At the r2SCAN+rVV10//rev-vdW-DF2 level, the reaction Rh(C2H4)2(acac)* → Rh(CH3C(O)CHC(CH2)O)(C2H4)2* + H* on Rh(111) (acac: acetylacetonate) (remark: the same calculation in rev-vdW-DF2 missed its lab check; it probably has a faster way to split; the slab's lower magnetic state isn't used) shows an intrinsic activation energy of the surface step, from the adsorbed reactant of 0.39 eV and a TS energy vs. gas-phase reactant of -2.73 eV.
According to RPBE//rev-vdW-DF2, cleavage of hydrogen from surface-bound (CH3)3CNH, with (CH3)3CN and H both staying adsorbed, on tetragonal WSi2(112) terminated by silicon has an intrinsic activation energy of the surface step, from the adsorbed reactant of 1.93 eV.
At the rev-vdW-DF2 level, the reaction Ni(iPr-dad)2* → Ni(CH3CH(CH3)NCHCHNC(CH3)CH3)(iPr-dad)* + H* on Ni/Si-terminated NiSi(111) (iPr-dad: 1,4-diisopropyl-1,4-diazabutadiene) (remark: this method missed its lab check) shows an intrinsic activation energy of the surface step, from the adsorbed reactant of 0.54 eV and a TS energy vs. gas-phase reactant of -1.32 eV.
According to rev-vdW-DF2, the elementary step CH2C* → CH2* + C* on the silicon-terminated (011) surface of PtSi (indexed with b < a < c) (remark: this method missed its lab check; the surface itself rearranges) has an intrinsic activation energy of the surface step, from the adsorbed reactant of 2.43 eV.
At the rev-vdW-DF2 level, Al(C2H5)Cl2* → AlCl2* + C2H5* on Al/Ni-terminated NiAl(110) (remark: this method missed its lab check) shows an intrinsic activation energy of the surface step, from the adsorbed reactant of 0.69 eV and a TS energy vs. gas-phase reactant of -0.95 eV.
At the RPBE//rev-vdW-DF2 level, the bond-breaking step that turns adsorbed CH3CHCHC into adsorbed CH2CHCHC plus hydrogen adatom on N/Ti-terminated TiN(100) shows an intrinsic activation energy of the surface step, from the adsorbed reactant of 1.31 eV.
At the optB88-vdW//rev-vdW-DF2 level, the reaction Al(CH3)Br* → AlBr* + CH3* on Al-terminated γ-TiAl(110) (remark: the same calculation in rev-vdW-DF2 missed its lab check) shows an intrinsic activation energy of the surface step, from the adsorbed reactant of 0.41 eV.
At the RPBE//rev-vdW-DF2 level, CH2NCH* ⟶ CH2NC* + H* at the Si-terminated (011) facet of IrSi (lattice constants b < a < c) shows an intrinsic activation energy of the surface step, from the adsorbed reactant of 0.77 eV.
According to r2SCAN+rVV10//rev-vdW-DF2, the reaction C2* → 2 C* on Ru/Si-terminated CsCl-type RuSi(110) (remark: the same calculation in rev-vdW-DF2 missed its lab check; the surface itself rearranges; only an estimate, as no saddle converged) has an intrinsic activation energy of the surface step, from the adsorbed reactant of 1.29 eV.
At the rev-vdW-DF2 level, the reaction MeCpH* → (MeCp)* + H* on Ru(0001) (MeCpH: 1-methylcyclopentadiene) (remark: this method missed its lab check) shows an intrinsic activation energy of the surface step, from the adsorbed reactant of 0.25 eV and a TS energy vs. gas-phase reactant of -2.15 eV.
At the r2SCAN+rVV10//rev-vdW-DF2 level, *CHCCCH → *CHCCC + *H over Mo(110) (remark: the same calculation in rev-vdW-DF2 missed its lab check) shows an intrinsic activation energy of the surface step, from the adsorbed reactant of 0.90 eV and a TS energy vs. gas-phase reactant of -5.42 eV.
According to rev-vdW-DF2, the CH3NH2* → CH3* + NH2* step on the Ni-terminated (100) facet of δ-Ni2Si, indexed with b < a < c (remark: this method missed its lab check) has an intrinsic activation energy of the surface step, from the adsorbed reactant of 1.88 eV and a TS energy vs. gas-phase reactant of 0.45 eV.
According to r2SCAN+rVV10//rev-vdW-DF2, the reaction MoF5* → MoF4* + F* on Si-terminated Mo5Si3(110) (remark: the same calculation in rev-vdW-DF2 missed its lab check; it probably has a faster way to split) has an intrinsic activation energy of the surface step, from the adsorbed reactant of 0.06 eV and a TS energy vs. gas-phase reactant of -2.80 eV.
At the r2SCAN+rVV10//rev-vdW-DF2 level, SiHF2(a) → SiF2(a) + H(a) on the Si-terminated (110) face of Mo3Si (remark: the same calculation in rev-vdW-DF2 missed its lab check) shows an intrinsic activation energy of the surface step, from the adsorbed reactant of 0.49 eV.
According to RPBE//rev-vdW-DF2, the reaction Al(N(CH3)2)Br2* → AlBr2* + N(CH3)2* on Al-terminated Al3Ti(110) has an intrinsic activation energy of the surface step, from the adsorbed reactant of 0.81 eV and a TS energy vs. gas-phase reactant of -0.51 eV.
According to rev-vdW-DF2, the MoSi2(10-11) surface reaction CH3O* → CH3* + O* (hexagonal crystal structure, Si-terminated slab) (remark: this method missed its lab check) has an intrinsic activation energy of the surface step, from the adsorbed reactant of 1.73 eV.